monoclinic As3Au4Ba2Ca2P in Cm, no. 8, under 2 GPa; r²SCAN; mean atomic volume 23.6 Å³ per atom
TiHf2 in Cmmm; PET-OMat-S (machine-learned potential); formation energy per atom 0.14 eV per atom
orthorhombic NbO6Rb2Ta in Imm2, no. 44; PBEsol; compression modulus 124 GPa
monoclinic CdHgSe3Zn in Cc, no. 9; Stillinger-Weber (force field); compression modulus 56 GPa
orthorhombic CaCdO2 in Pnma, no. 62; r2SCAN+D4; lowest optical phonon frequency at Γ (imaginary shown as negative) -36.30 1/cm; ⟨ε_∞⟩ 4.558; zero-frequency electronic refractive index (directional average) 2.135
tetragonal SSe2Zn3 in I-4m2, no. 119; PBEsol+D3; mean atomic volume 20.6 Å³ per atom
monoclinic AlGaIn2Se4 in Cm, no. 8; HSE06; mean atomic volume 28.3 Å³ per atom
CuIn3Sb2Te2 in P-4m2, -1% uniaxial strain along [100]; PBEsol; mean atomic volume 32.0 Å³ per atom
cubic Na4NbO12Ta3 in Im-3m, no. 229; r²SCAN; lowest optical phonon frequency at Γ (imaginary shown as negative) -130.7 1/cm; ⟨ε_∞⟩ 4.837; zero-frequency electronic refractive index (directional average) 2.199; signed birefringence (n_ε − n_ω) 0.000
orthorhombic N2Ni3Si4Sr2Zn in C222, no. 21; PBEsol+DMFT; long-time d-shell moment in the paramagnet (maximum over sites) 0.065 μB; largest instantaneous d-electron local moment 0.970 μB; ratio of the quasiparticle effective mass to the band mass 1.126
tetragonal InLaLi2O4 in I-42m, no. 121; HSEsol; compression modulus 102 GPa
trigonal AgF6GeTl in P312, no. 149; SevenNet-0 (machine-learned potential); formation energy per atom -2.03 eV per atom
tetragonal ordered W0.5Mo0.5Si2 in P4/nmm, no. 129; PET-OMat-S (machine-learned potential); c44 168.7 GPa; VRH Poisson's ratio 0.192; longitudinal sound speed in the polycrystalline material 7.304 km s⁻¹; shear sound speed (polycrystalline) 4.509 km s⁻¹; Debye temperature Θ_D from the average sound velocity 620.0 K
tetragonal HfMoSn in I4/mmm, no. 139; PBEsol; lowest optical phonon frequency at Γ (imaginary shown as negative) 72.76 1/cm
tetragonal Al6NiPtRh4 in I4/mmm, no. 139; PET-OMat-S (machine-learned potential); lowest optical phonon frequency at Γ (imaginary shown as negative) 84.02 1/cm
B2 BaTe, under 1.5 GPa; r2SCAN+D3(BJ); computed minimum direct band gap 1.361 eV